Simulation summary

* Al3SiCN3(11-21) (P3m1, trigonal): r2SCAN (remark: may be polar) γ_surf 2.98 J/m²
* MoTc4Si3 (Cmcm, orthorhombic): r2SCAN calculated energy band gap 0.00 eV
* Ba2GaNbN4 (Cmc21): HSE06 formation enthalpy -0.89 eV per atom
* ε-Bi2O3: r2SCAN shear modulus 25 GPa, tensile modulus 58 GPa; vs measured: Bi2O3 (β (tetragonal)): Young's modulus 90 GPa (490 nm film on fused quartz, (021) oriented, nanoindentation)
* PdO2 (Pbcn): r²SCAN+rVV10 calculated energy band gap 0.34 eV
* Ta3W4B2 (Cmmm, orthorhombic): r2SCAN total magnetic moment per atom 0.00 μB per atom
* Ge9Si (I-4, tetragonal): r²SCAN, on the structure from r²SCANh r2SCAN electronic dielectric constant ε∞ 15.80
* Pt2Ag5H4 (P4/mmm, tetragonal): r²SCAN+D4 cell volume per atom 12.5 Å3/atom